compound	system	functional	remark	result
reaction of MoCl₂I₂ with HI to form MoClI₃ and HCl in the gas phase	-	transition-state theory with Eckart tunneling on ωB97M-V//ωB97X-D3(BJ)	this method missed its lab check on rates; part of the path wasn't followed, so the barrier may be higher	log10 of the reaction probability per collision (100 °C, high-pressure limit) -10.8; log10 of the reaction probability per collision (200 °C, high-pressure limit) -9.4; log10 of the reaction probability per collision (300 °C, high-pressure limit) -8.4; log10 of the reaction probability per collision (400 °C, high-pressure limit) -7.7
the gas-phase abstraction MoHCp(CO)3 + Cl → MoCp(CO)3 + HCl	-	transition-state theory with Eckart tunneling on ωB97M-V//ωB97X-D3(BJ)	not checked against measurements; in ωB97M-V at 300 °C it's limited by collisions, so only an upper bound; overstated, as the saddle lies below the reactants	log10 of the reaction probability per collision (100 °C, high-pressure limit) 0.0; log10 of the reaction probability per collision (200 °C, high-pressure limit) 0.0; log10 of the reaction probability per collision (300 °C, high-pressure limit) 0.0; log10 of the reaction probability per collision (400 °C, high-pressure limit) 0.0
the gas-phase protolysis AlH(CH3)(NH2) + NH3 → AlH(NH2)2 + CH4	-	transition-state theory with Eckart tunneling on ωB97M-V//ωB97X-D3(BJ)	this method missed its lab check on rates	log10 of the reaction probability per collision (100 °C, high-pressure limit) -9.3; log10 of the reaction probability per collision (200 °C, high-pressure limit) -8.3; log10 of the reaction probability per collision (300 °C, high-pressure limit) -7.6; log10 of the reaction probability per collision (400 °C, high-pressure limit) -7.0
Ni(tmeda)Cl₂ + NH₂ → Ni(CH₃N(CH₂)CH₂CH₂N(CH₃)CH₃)Cl₂ + NH₃ in the gas phase	tmeda: tetramethylethylenediamine	transition-state theory with Eckart tunneling on ωB97M-V//ωB97X-D3(BJ) (ωB97X-V for some structures)	not checked against measurements; spin-contaminated	log10 of the reaction probability per collision (100 °C, high-pressure limit) -12.4; log10 of the reaction probability per collision (200 °C, high-pressure limit) -11.0; log10 of the reaction probability per collision (300 °C, high-pressure limit) -10.1; log10 of the reaction probability per collision (400 °C, high-pressure limit) -9.4
exchange reaction TaH₃I₂(g) + SiH₄(g) → TaH₄I(g) + SiH₃I(g)	-	transition-state theory with Eckart tunneling on ωB97M-V//ωB97X-D3(BJ)	not checked against measurements	log10 of the reaction probability per collision (100 °C, high-pressure limit) -14.7; log10 of the reaction probability per collision (200 °C, high-pressure limit) -12.0; log10 of the reaction probability per collision (300 °C, high-pressure limit) -10.7; log10 of the reaction probability per collision (400 °C, high-pressure limit) -9.9
the gas-phase ligand exchange Al(CH3)2Cl + Si(CH3)3(N(CH3)2) → Al(N(CH3)2)(CH3)Cl + Si(CH3)4	-	transition-state theory with Eckart tunneling on ωB97M-V//ωB97X-D3(BJ)	not checked against measurements	log10 of the reaction probability per collision (100 °C, high-pressure limit) -16.8; log10 of the reaction probability per collision (200 °C, high-pressure limit) -15.1; log10 of the reaction probability per collision (300 °C, high-pressure limit) -13.9; log10 of the reaction probability per collision (400 °C, high-pressure limit) -13.0
gas-phase reaction Ru(cyclo[CHCHCHCHN])(EtCp) + SiH(OSiH3)3 → RuH(cyclo[CHCHCHCHN]) + Si(OSiH3)3(cyclo[C(CH2CH3)CHCHCHCH])	second reactant: a molecular model of a hydride; surface modeled: silica	transition-state theory with Eckart tunneling on ωB97M-V//ωB97X-D3(BJ)	not checked against measurements; in ωB97M-V at 300 °C it's limited by the products' separation, so only an upper bound	log10 of the reaction probability per collision (100 °C, high-pressure limit) -45.6; log10 of the reaction probability per collision (200 °C, high-pressure limit) -35.8; log10 of the reaction probability per collision (300 °C, high-pressure limit) -29.4; log10 of the reaction probability per collision (400 °C, high-pressure limit) -25.1
exchange reaction CoCl₂(g) + SiH₂Cl₂(g) → CoHCl(g) + SiHCl₃(g)	-	transition-state theory with Eckart tunneling on ωB97M-V//ωB97X-D3(BJ)	not checked against measurements	log10 of the reaction probability per collision (100 °C, high-pressure limit) -12.2; log10 of the reaction probability per collision (200 °C, high-pressure limit) -10.6; log10 of the reaction probability per collision (300 °C, high-pressure limit) -9.5; log10 of the reaction probability per collision (400 °C, high-pressure limit) -8.7
gas-phase oxidative addition Mo(EtCp)2 + CH4 → MoH(EtCp)2(CH3)	-	transition-state theory with Eckart tunneling on ωB97M-V//ωB97X-D3(BJ)	this method missed its lab check on rates; needs a change of spin, so may be far slower; another path, which needs no crossing of spins, may set the rate; may be far slower at low pressure	log10 of the reaction probability per collision (100 °C, singlet path, high-pressure limit) -14.7; log10 of the reaction probability per collision (200 °C, singlet path, high-pressure limit) -12.7; log10 of the reaction probability per collision (300 °C, singlet path, high-pressure limit) -11.4; log10 of the reaction probability per collision (400 °C, singlet path, high-pressure limit) -10.4
reaction of SnCl₄ with PH₃ to form Sn(PH₂)Cl₃ and HCl in the gas phase	-	transition-state theory with Eckart tunneling on ωB97M-V//ωB97X-D3(BJ)	this method missed its lab check on rates	log10 of the reaction probability per collision (100 °C, high-pressure limit) -20.3; log10 of the reaction probability per collision (200 °C, high-pressure limit) -16.8; log10 of the reaction probability per collision (300 °C, high-pressure limit) -14.4; log10 of the reaction probability per collision (400 °C, high-pressure limit) -12.7
gas-phase protolysis Pt(CH3)2(cod) + CH3CH(CH3)OH → Pt(CH3CH(CH3)O)(CH3)(cod) + CH4	cod: 1,5-cyclooctadiene	transition-state theory with Eckart tunneling on ωB97M-V//ωB97X-D3(BJ)	this method missed its lab check on rates	log10 of the reaction probability per collision (100 °C, high-pressure limit) -23.4; log10 of the reaction probability per collision (200 °C, high-pressure limit) -20.1; log10 of the reaction probability per collision (300 °C, high-pressure limit) -17.9; log10 of the reaction probability per collision (400 °C, high-pressure limit) -16.3
the gas-phase ligand exchange MoO2I2 + Al(C2H5)3 → MoO2(C2H5)I + Al(C2H5)2I	-	transition-state theory with Eckart tunneling on ωB97M-V//ωB97X-D3(BJ)	not checked against measurements; overstated, as the saddle lies below the reactants	log10 of the reaction probability per collision (100 °C, high-pressure limit) -2.7; log10 of the reaction probability per collision (200 °C, high-pressure limit) -3.7; log10 of the reaction probability per collision (300 °C, high-pressure limit) -4.3; log10 of the reaction probability per collision (400 °C, high-pressure limit) -4.7
reaction of SnCl₄ with H₂O₂ to form Sn(OOH)Cl₃ and HCl in the gas phase	-	transition-state theory with Eckart tunneling on ωB97M-V//ωB97X-D3(BJ)	this method missed its lab check on rates	log10 of the reaction probability per collision (100 °C, high-pressure limit) -13.6; log10 of the reaction probability per collision (200 °C, high-pressure limit) -11.6; log10 of the reaction probability per collision (300 °C, high-pressure limit) -10.3; log10 of the reaction probability per collision (400 °C, high-pressure limit) -9.4
exchange reaction SiH₂I₂(g) + Al(CH₃)₂Cl(g) → SiHClI₂(g) + AlH(CH₃)₂(g)	-	transition-state theory with Eckart tunneling on ωB97M-V//ωB97X-D3(BJ)	not checked against measurements	log10 of the reaction probability per collision (100 °C, high-pressure limit) -17.2; log10 of the reaction probability per collision (200 °C, high-pressure limit) -14.8; log10 of the reaction probability per collision (300 °C, high-pressure limit) -13.2; log10 of the reaction probability per collision (400 °C, high-pressure limit) -12.1
reaction of IrHF₅ with H₂ to form IrH₂F₄ and HF in the gas phase	-	transition-state theory with Eckart tunneling on ωB97M-V//ωB97X-D3(BJ)	this method missed its lab check on rates; one step's saddle wasn't found in DFT; needs a change of spin, so may be far slower; a far lower saddle may exist; a path in another spin may be far faster; strong spin-orbit coupling is left out	log10 of the reaction probability per collision (100 °C, doublet path, high-pressure limit) -22.5; log10 of the reaction probability per collision (200 °C, doublet path, high-pressure limit) -18.6; log10 of the reaction probability per collision (300 °C, doublet path, high-pressure limit) -15.9; log10 of the reaction probability per collision (400 °C, doublet path, high-pressure limit) -13.9
gas-phase abstraction Ru(chd)(CO)3 + Br → Ru(cyclo[CH2CHCHCHCHCH])(CO)3 + HBr	chd: 1,3-cyclohexadiene	transition-state theory with Eckart tunneling on ωB97M-V//ωB97X-D3(BJ)	not checked against measurements; overstated, as the saddle lies below the reactants	log10 of the reaction probability per collision (100 °C, high-pressure limit) -2.1; log10 of the reaction probability per collision (200 °C, high-pressure limit) -2.2; log10 of the reaction probability per collision (300 °C, high-pressure limit) -2.2; log10 of the reaction probability per collision (400 °C, high-pressure limit) -2.2
gas-phase reaction of HfI₄ with CH₃C(O)OH to form Hf(CH₃C(O)O)I3 by proton transfer and HI elimination	-	transition-state theory with Eckart tunneling on ωB97M-V//ωB97X-D3(BJ)	this method missed its lab check on rates	log10 of the reaction probability per collision (100 °C, high-pressure limit) -4.8; log10 of the reaction probability per collision (200 °C, high-pressure limit) -4.9; log10 of the reaction probability per collision (300 °C, high-pressure limit) -4.9; log10 of the reaction probability per collision (400 °C, high-pressure limit) -4.9
the gas-phase ligand exchange Sn(CH3)2Cl2 + Al(CH3)3 → Sn(CH3)3Cl + Al(CH3)2Cl	-	transition-state theory with Eckart tunneling on ωB97M-V//ωB97X-D3(BJ)	not checked against measurements; overstated, as the saddle lies below the reactants	log10 of the reaction probability per collision (100 °C, high-pressure limit) -7.5; log10 of the reaction probability per collision (200 °C, high-pressure limit) -7.2; log10 of the reaction probability per collision (300 °C, high-pressure limit) -6.9; log10 of the reaction probability per collision (400 °C, high-pressure limit) -6.7
reaction of Ga(CH₃)F₂ with HF to form GaF₃ and CH₄ in the gas phase	-	transition-state theory with Eckart tunneling on ωB97M-V//ωB97X-D3(BJ)	this method missed its lab check on rates	log10 of the reaction probability per collision (100 °C, high-pressure limit) -11.0; log10 of the reaction probability per collision (200 °C, high-pressure limit) -9.6; log10 of the reaction probability per collision (300 °C, high-pressure limit) -8.6; log10 of the reaction probability per collision (400 °C, high-pressure limit) -7.9
reaction of SiF₄ with H₂O₂ to form SiF₃OOH and HF in the gas phase	-	transition-state theory with Eckart tunneling on ωB97M-V//ωB97X-D3(BJ)	this method missed its lab check on rates	log10 of the reaction probability per collision (100 °C, high-pressure limit) -20.0; log10 of the reaction probability per collision (200 °C, high-pressure limit) -16.7; log10 of the reaction probability per collision (300 °C, high-pressure limit) -14.5; log10 of the reaction probability per collision (400 °C, high-pressure limit) -13.0
exchange reaction Mo(CH₃)₃F₃(g) + Al(CH₃)₃(g) → Mo(CH₃)₄F₂(g) + Al(CH₃)₂F(g)	-	transition-state theory with Eckart tunneling on ωB97M-V//ωB97X-D3(BJ)	not checked against measurements; in ωB97M-V at 300 °C it's limited by collisions, so only an upper bound; overstated, as the saddle lies below the reactants	log10 of the reaction probability per collision (100 °C, high-pressure limit) 0.0; log10 of the reaction probability per collision (200 °C, high-pressure limit) 0.0; log10 of the reaction probability per collision (300 °C, high-pressure limit) -0.1; log10 of the reaction probability per collision (400 °C, high-pressure limit) -0.4